Task: estimate the ωB97X-D3(BJ) result for gaseous ScH(tBu)2 (name: bis(tert-butyl)hydridoscandium).
Answer: Hirshfeld charge q(Sc) 0.46 e, Hirshfeld charge q of the H atom bonded only to the central Sc -0.27 e, least positive Hirshfeld charge on one tert-butyl ligand -0.11 e and most positive Hirshfeld charge on one tert-butyl ligand -0.09 e